Computed values

Calculations on a missing tellurium atom in BiGaTeO6 in No. 149 with HSE06 yield a transition level above valence band (-2/-6) of 1.41 eV and a transition level below conduction band (-2/-6) of 2.17 eV.
With r2SCAN, we obtain for the (100) MgSiP2 surface in No. 33 (top layer P, then Mg, from the bulk band edges) an electron affinity of 3.61 eV.